Computed values

calcium hexaboride (space group Pm-3m, cubic) by MS2 (remark: doubtful: it includes the strain energy of another functional's geometry) → formation energy -0.41 eV per atom [measured: formation enthalpy -28.6 kcal/mol (298 K)]
AsB4N2P (space group P3m1, trigonal) by DFT-LDA (remark: doubtful: it includes the strain energy of another functional's geometry) → formation energy -0.25 eV per atom
NbSSe (space group R3m, rhombohedral), two-dimensional crystal, 1 layer by DFT-LDA (remark: doubtful: it includes the strain energy of another functional's geometry) → formation energy -1.04 eV per atom
AuCuSn2 (space group P-6m2, hexagonal) by GGA-PBEsol → formation energy -0.15 eV per atom
PbSSeSn (space group P3m1, trigonal) by GGA-PBEsol → formation energy -0.43 eV per atom
CoPtSi2 (space group Pmc2_1, orthorhombic) by MACE-MPA-0 (machine-learned potential) → formation energy -0.63 eV per atom
Cu2Sb2Sr (space group P4/nmm, tetragonal) by PBEsol+D3(BJ) (remark: doubtful: it includes the strain energy of another functional's geometry) → formation energy -0.45 eV per atom
K2BiSbTe4 (space group C2/m) by GGA-PBE (remark: doubtful: it includes the strain energy of another functional's geometry) → formation energy -0.60 eV per atom
MoN4TaW2 (space group Amm2, orthorhombic) by WC (remark: doubtful: it includes the strain energy of another functional's geometry) → formation energy -0.63 eV per atom
Ti2MoWFe8 (space group P3m1) by optB88-vdW (remark: doubtful: it includes the strain energy of another functional's geometry) → formation energy -0.16 eV per atom
Ir3RuSe8 (space group R-3, rhombohedral) by DFT-LDA (remark: doubtful: it includes the strain energy of another functional's geometry) → formation energy -0.36 eV per atom
cadmium metastannate (space group R32, rhombohedral) by SevenNet-0 (machine-learned potential) → formation energy -1.43 eV per atom
Al2Ga2In4S3Se5 (space group Pm, monoclinic) by PET-OMAD-S+D3(BJ) (machine-learned potential) → formation energy -0.56 eV per atom
Al2As3Ga4P3 (space group Cm, monoclinic) by GGA-PBE → formation energy -0.43 eV per atom
AsB8N4P3 (space group R3m, rhombohedral) by GGA-PBEsol → formation energy -0.24 eV per atom
Ge2Si4W3 (space group C2/m, monoclinic) by MACE-MPA-0 (machine-learned potential) → formation energy -0.21 eV per atom